First-principles data

PBEsol ΔSCF on r²SCAN+rVV10 geometries gives a C atom (in C7H7O; bonded to 3 C) of reacted benzaldehyde (turned into C7H7O (with H from the slab, on Si)) on H-terminated Si(100)-(2×1) (one H per dimer atom) (coverage 0.85 per nm²) (remark: not checked against measurements; other products may be lower) a core-level C 1s binding-energy shift (relative to C bonded to 3 C in gaseous benzaldehyde) of -1.46 eV.
HSE06//r²SCAN+rVV10 predicts that the removal of one surface atom as InCl3(g) on initially bare InP(110) surface at HCl coverage of 4.1 nm⁻² (1.47 nm² cell) (remark: not checked against measurements; an upper bound) has an E_rem, lowest value among the sites found, any ligands sourced from the surface of 3.60 eV.
ωB97M-V//ωB97X-D3(BJ) gives the gas-phase dissociative ionization e⁻ + SnMe3(NH2) → SnMe3 + NH2⁺ + 2 e⁻ (remark: not checked against measurements) a thermodynamic threshold (T = 0 K) of 14.42 eV.
r²SCAN + Boltzmann transport predicts that Al-terminated CsCl-type RuAl(100) roughened by 0.5 monolayer of its own atoms on random lattice sites (mean of 2 samples, 142 Å² surface cell) (remark: this method missed its lab check on pure metals; a wider cell would probably scatter more) has a diffusivity of surface scattering, 1 - p (0 if perfectly specular) of 0.460 and a Δρ·d per surface, thick-film limit of 3.84 μΩ cm nm.